Task: estimate the rev-vdW-DF2//r2SCAN+rVV10 result for the reaction Ru(tmm)(CO)3 → Ru(tmm)(CO)2* + CO (Ru(tmm)(CO)3 = tricarbonyl(trimethylenemethane)ruthenium) at a full inhibitor layer of aniline (bound by aniline + OH* → C6H6N* + H2O; 2.3 per nm²) on hydroxylated monoclinic ZrO2 (-111) surface with a bridging OH density of 4.5 nm⁻² (1.33 nm² of surface per supercell) (remark: not checked against measurements; other bonds change too).
Answer: reaction energy including product desorption, relative to the separated reactants 0.72 eV

Task: estimate the LC-ωPBE-D3(BJ)/SMD//B3LYP-D4 result for the aqueous oxidation of the Si-Ge bond of Si(OSiH3)(GeH3)2-GeH3 (a cluster model of SiGe under its native oxide) by H2O2 (3 further explicit waters, etchant at 1 mol/L, multistep oxidation) (remark: this method missed its lab check; the change with temperature is unreliable; ωB97M-V's barriers for Ge and SiGe are far above those from measured etch rates).
Answer: log10 of the per-bond transition state theory rate in s⁻¹ at 80 °C in 1 M etchant -6.9

Q: What does r2SCAN-D4//ωB97X-D3(BJ) give for gaseous PtOCl2 (name: dichlorooxoplatinum) (remark: not checked against measurements; a ground state's spin is unsure)?
A: The adiabatic ionization energy is 9.59 eV, the VEA is 3.23 eV and the adiabatic EA is 3.45 eV.

Task: estimate the ωB97M-V//ωB97X-D3(BJ) result for the gas-phase ion-pair formation e⁻ + AuCl(CNMe) → AuCl⁻ + CNMe⁺ + e⁻ (CNMe: methyl isocyanide) (remark: not checked against measurements).
Answer: thermochemical threshold E_th(0 K) 12.09 eV

Task: estimate the ωB97M-V/C-PCM//B3LYP-D4 result for the cleavage of the Si–H bond in the SiGe cluster model Si(GeH3)F2-H by aqueous F⁻ (microsolvated by 3 extra waters, 1 mol/L etchant, associative route, not the most favorable path found) (remark: this method missed its lab check; rough, as a constrained structure stands in for a saddle).
Answer: Gibbs free energy of activation ΔG‡ at 25 °C for the greatest climb from the reactants or any previously reached minimum 89.3 kJ/mol

Q: What does rev-vdW-DF2 give for a 2-atom W nanocluster on β-Si3N4(10-10) whose surface holds 4.5 NH2 and 4.5 NH per nm² (prior to any reaction with the substrate) (remark: the same calculation in r2SCAN+rVV10 missed its lab check; may include a change of the surface itself)?
A: The energy of the heaped or upright form less the flat-lying form is -0.36 eV.

Q: What does B2GP-PLYP-D3(BJ)//ωB97X-D3(BJ) give for the gas-phase dissociative ionization e⁻ + Ti(C5Me5)(OMe) → Ti(OMe) + C5Me5⁺ + 2 e⁻ (remark: not checked against measurements; a ground state's spin is unsure)?
A: The thermochemical threshold E_th(0 K) is 11.29 eV.

Q: What does RPBE//rev-vdW-DF2 give for H2(ads) on (Al,Ni)-terminated NiAl(110) with Cl preadsorbed at 8.5 nm⁻² (slab area 0.94 × 10⁻¹⁴ cm² per cell) (remark: a rough estimate, and no saddle)?
A: The energy required to push the molecule through the adsorbed layer, relative to the gas is 1.09 eV.

Q: What does r²SCAN give for a tantalum interstitial in corundum-type gallium(III) oxide?
A: The nearest-neighbour Ta–O distance, charge state +5 is 1.86 Å and the nearest-neighbour Ta–O distance, charge state +3 is 1.90 Å.

Q: What does r2SCAN molecular dynamics give for a recoiling Si atom in Si in Fd-3m (bonded to 4 Si, 144-atom cell at 0 K, kicked about 3° off [-2-1-1], 59° from pointing at a bonded neighbour, on a line that passes 0.8 Å from the Si atom 4.4 Å ahead, one trajectory after a recoil of 11.9 eV)?
A: The distance of the primary knock-on atom (PKA) from its initial position at 38.44 fs is 2.64 Å, the distance of the primary knock-on atom (PKA) from its initial position at 57.99 fs is 3.20 Å and the distance of the primary knock-on atom (PKA) from its initial position at 81.61 fs is 3.56 Å.

Task: estimate the a collision-limit estimate on ωB97M-V//PBE0-D3(BJ) result for the gas-phase reaction ZrF4(NHMe2) → ZrF4 + HNMe2 (remark: not checked against measurements).
Answer: common logarithm of an upper bound on the high-pressure-limit rate constant in s⁻¹ at 200 °C 5.9, common logarithm of an upper bound on the high-pressure-limit rate constant in s⁻¹ at 300 °C 8.0 and common logarithm of an upper bound on the high-pressure-limit rate constant in s⁻¹ at 400 °C 9.5

Task: estimate the r2SCAN+rVV10//rev-vdW-DF2 result for MoO((CH3)3CN)* → Mo((CH3)3CN)* + O* on Mo(111) (remark: the same calculation in rev-vdW-DF2 missed its lab check).
Answer: activation energy from the adsorbed reactant 1.33 eV

Q: What does optB88-vdW//rev-vdW-DF2 give for the reaction Ti(N(CH3)2)4* → Ti(N(CH3)2)3* + N(CH3)2* on Si-terminated C54-TiSi2(111) precovered with 17.6 Ti per nm² (slab area 1.82 × 10⁻¹⁴ cm² per cell) (remark: the same calculation in rev-vdW-DF2 missed its lab check on clean surfaces' barriers; the program warned about an electronic state; the barrier may be too high, as the path starts above the reactants' lowest state)?
A: The activation energy from the adsorbed reactant is 0.38 eV.

Task: estimate the r²SCAN result for amorphous W2N with one added Pt atom (relaxed from the largest voids, site-averaged) (remark: a learned potential made the glass).
Answer: atoms-in-molecules (AIM) charge on Pt in its relaxed site -0.92 e, V_Bader(Pt) at the energy minimum 19.8 Å^3, on-site magnetic moment of platinum in its relaxed configuration 0.0 μB and d_NN of Pt at its relaxed site 2.46 Å

Task: estimate the RPBE on r2SCAN geometries result for amorphous W2N with one added Ta atom (relaxed from the largest voids, site-averaged) (remark: the same calculation in r2SCAN missed its lab check; a learned potential made the glass; the glass settled further at some sites; a lower path may be missing; some hops end in hardly any well; other atoms move most in some hops; single hops understate the barrier to diffusion).
Answer: lowest barrier for a single hop 1.64 eV and formation energy of the saddle-point configuration of the lowest-barrier hop, with μ_Ta = E(bulk Ta) 1.32 eV

Q: What does HSE06 give for V_O near the a-HfO2/a-SiO2 interface (layer: amorphous HfO2, distance from interface 1: 0.3 Å, bonded atoms: 1 Hf + 1 Si) (remark: one site in one model; a lower structure may be missing; this method missed its lab check)?
A: The effective electron correlation energy, U_eff, of the defect in charge state +1 is -1.66 eV.

Q: What does RPBE on rescaled r2SCAN geometries give for a pair of substitutional tungsten (replacing aluminum) and interstitial nitrogen atoms in Al (aluminum) in Fm-3m (108 atoms in the defect-free supercell) (remark: not checked against measurements; takes r2SCAN's k-mesh correction, which is too large for this functional; the interaction reaches far, so further shells and periodic images may matter; may not be converged with the k-mesh)?
A: The binding energy (most stable structure identified, positive for attraction and negative for repulsion) is 0.152 eV.

Task: estimate the LDA result for wurtzite AlN with Lu on 16.7% of the cation sites (stress-free, one quasi-random Al40Lu8N48 cell) (remark: the same calculation in r2SCAN+rVV10 missed its lab check).
Answer: ε_∞,⊥ 4.97 and ε_∞ parallel to c 5.18

Q: What does r2SCAN ΔSCF on r2SCAN+rVV10 geometries give for an O atom (bonded to Mo) of intact adsorbed MoOCl4 on am-Al2O3 with a surface OH concentration of 7.2 per nm² (0.90 nm⁻² coverage) (remark: not checked against measurements; one small patch, and a learned potential made the glass; the surface is metastable, as it has a lower form)?
A: The O 1s binding-energy shift excluding final-state relaxation, relative to O bound to Mo in gaseous MoOCl4 is -0.99 eV.

Q: What does rev-vdW-DF2 give for the step NbBr2* + H* → NbBr* + HBr* on NbSi2(10-12) with Si termination (remark: this method puts whole depositions too far uphill; the surface itself rearranges)?
A: The reaction energy relative to isolated adsorbed species, without coadsorbate interactions is 1.75 eV.

Q: What does r2SCAN+rVV10//rev-vdW-DF2 give for the reaction Mo((CH3)3CN)2(N(CH3)2)N* + H* → Mo((CH3)3CN)2N* + HN(CH3)2* on Mo/N-terminated β-Mo2N(001) (remark: this method puts whole depositions too far uphill; the program warned about an electronic state)?
A: The reaction energy relative to isolated adsorbed species, without coadsorbate interactions is 0.51 eV.

Task: estimate the PBEsol result for an ordered alloy formed by replacing 1 out of every 4 Al atoms with Sc in AlN (aluminum nitride) in P6_3mc (wurtzite, charge-neutral Al3ScN4 supercell, space group P3m1, Sc occupying entire (0001) planes, uniaxial tension along [0001], other stress components relaxed) (remark: not checked against measurements; earlier instabilities weren't tested).
Answer: tensile σ_ideal (first true-stress peak) 34.3 GPa, engineering tensile strain at peak stress 17.5 % and change in ideal tensile strength relative to the pure host -16.6 %

Task: estimate the PBEsol on HSE06 geometries result for a fluorine interstitial adjacent to a substitutional fluorine impurity at the oxygen site in InGaZnO4 (IGZO) in P2/m (Ga and Zn ordered in rows, charge +1, spin 1/2, on the O site with 2 Ga and 2 Zn at a mean 1.99 Å, about C1 symmetry, nucleus: Zn with 5 O at 1.96 to 2.13 Å, 2.13 Å from the atom with the most spin) (remark: the isotropic part lacks core polarization).
Answer: ⁶⁷Zn Fermi contact parameter a -16.0 MHz and b(⁶⁷Zn) (hyperfine convention A∥ = a + 2b) 2.27 MHz

Task: estimate the ωB97M-V//ωB97X-D3(BJ) result for gaseous Mg(OMe) (name: methoxomagnesium).
Answer: Mg 3s character of the vertically ionized orbital 82 %, fraction of the vertically ionized orbital outside the occupied free-atom shells 12 % and r_rms of the orbital vacated on vertical ionisation 1.8 Å